Computed values

CuSrBr4 [I4/mcm, tetragonal] was studied in GGA-PBEsol, where its total magnetic moment per atom equals 0.1 μ_B/atom.
Ni7Mn [Fm-3m, cubic] was studied in HSE03, where its total magnetic moment per atom equals 1.2 μ_B/atom.